Simulation summary

| formula | space group | system | method | remark | surface formation energy [J/m²] |
|---|---|---|---|---|---|
| Ag8Sn | I4/mmm, #139 | (001) surface plane, 4.1 Å thin film | DFT (r2SCAN) | - | 0.9 |
| Ag2HgSiSeTe3 | Cm, #8 | (010) surface plane, 8.8 Å thin film | PET-OMat-S (machine-learned potential) | - | 0.2 |
| La2ScAg | P4mm, #99 | (110) surface plane, 10.0 Å thin film | r2SCAN+SOC | doubtful: it includes the strain energy of another functional's geometry | 0.8 |
| Pb4S3Se | Pmmn | (100) surface, 4.2 Å film | DFT (PBEsol) | - | 0.3 |
| Rb2Hg2SnI4 | I4/mmm | (101) surface, 6.3 Å film | hybrid DFT (HSE06) | - | 0.1 |
| Ag4Zn2Ga5 | C2/m | (001) surface, 12.6 Å film | r2SCAN+SOC | doubtful: it includes the strain energy of another functional's geometry | 0.9 |
| WIr2Ga | P4/mmm | (110) surface, 6.0 Å film | DFT (PBEsol) | - | 2.8 |
| Mo3Pt2N | P4132 | (001) surface, 5.1 Å film | DFT (r2SCAN) | - | 2.8 |
| SrMgZnGa2 | I-4m2, #119 | (100) surface plane, 8.7 Å thin film | DFT (PBEsol) | - | 1.0 |
| YCo2Si2 | I4/mmm, #139 | (100) surface plane, 5.7 Å thin film | MACE-MPA-0 (machine-learned potential) | - | 2.0 |
| Hf2Ga5 | P4/mbm, #127 | (100) surface plane, 9.3 Å thin film | MACE-MPA-0 (machine-learned potential) | - | 1.3 |
| Ca3CuIn3Si2 | P-62m | (10-10) surface, 18.7 Å film | hybrid DFT (HSE06) | doubtful: it includes the strain energy of another functional's geometry | 0.9 |